Task: estimate the r2SCAN+rVV10 result for trimethylgallium adsorbed on a full inhibitor layer of aniline (bound by aniline → C6H6N* + ½ H2; 2.6 per nm²) on Mo (110), bare (lateral cell area: 1.54 nm²).
Answer: closest Ga···C contact, Ga of the molecule to C of an inhibitor 2.69 angstrom, precursor Ga height relative to the top of the undisturbed layer (highest heavy atom) 2.5 angstrom and net charge of the adsorbed molecule by Bader charge analysis -0.05 e